First-principles data

compound; space group; system; functional; remark; result
FeZr₃; C2/m; (001) face, Zr termination above Fe; r²SCAN; -; E_vac − EF 3.0 eV
YAlSi; Cmcm; (010) surface, ending in Y over Si; r²SCAN; -; E_vac − EF 2.3 eV
Sn₄Y₃; Cmcm; Vac_Sn⁰, 4a position, fractional coordinates 0, 0, 0, tin-rich environment; r²SCAN; -; E_form 1.2 eV
xenotime-type O₄PSc; -; Vac_O; r²SCAN with HSE06 band edges; -; "charge-state transition level (2+/0) referenced to the VBM 2.85 eV; charge-state transition level (2+/0) under the CBM 3.85 eV"
LiZn(CO₃)(OH); Pmn2₁; Hᵢ; HSE; -; "charge-state transition level (+/−) referenced to the VBM 3.83 eV; charge-state transition level (+/−) under the CBM 2.10 eV"
Mo(S₁₋ₓSeₓ)₂ (x = 0.8855); R3m; substitutionally disordered alloy; HSE; -; "theoretical SOC-corrected band gap 1.40 eV; theoretical Eg^dir 1.92 eV; theoretical bandgap bowing coefficient b 0.02 eV"
Li2O; Pnma; interstitial H; HSE; -; "charge-state transition level (+/−) referenced to the VBM 4.10 eV; charge-state transition level (+/−) under the CBM 3.39 eV"
Cl₆CoHgK; C2; -; r²SCAN+U+rVV10; -; "layer thickness z_max − z_min from atomic coordinates 5.38 Å; bulk interlayer spacing 7.87 Å; closest atomic contact between neighboring layers 3.28 Å"
Li₄NpO₅; I4/m; (001) face, Li₄NpO₅ termination above Li₄NpO₅; r²SCAN; -; local magnetic moment of the topmost Np atoms 0.93 μ_B
Lu₃O₆Sc; R-3; Vac_O, crystallographic site 18f, atomic coordinates (0.03, 0.21, 0.4); r²SCAN with HSE06 band edges; -; "ZPL position for electron capture by a center of charge +2 3.03 eV; Franck-Condon shift dFC for capture of an electron by a center of charge +2 0.98 eV; mean energy of the phonons coupled to electron capture by a center of charge +2 48 meV; lower limit of the Huang-Rhys parameter for electron capture at q = +2 20.6; classical energy barrier to non-radiative electron capture by the defect in charge state +2 1.07 eV; photoluminescence peak energy for radiative recombination of a conduction-band electron with the defect in charge state +2 2.05 eV"
diamond-cubic Si; -; Vac_Si-mediated Al_Si diffusion, q = -1; HSE; "In r2SCAN, at the lowest form, the triplet lies only +0.06 eV from the closed shell before it relaxes, and it has a path only in the smaller cell; this method missed its lab check"; migration barrier in all three dimensions 1.69 eV
C12H12Cl4Cu2N6; C2/c; (001) surface, ending in H over CH, H (out of CuH), C (out of C2H), C, Cl, N, C, CH (out of C2H), Cu (out of CuH), C and NH2Cl, from the bulk band edges; r²SCAN+rVV10; -; conduction band minimum below the vacuum level 3.9 eV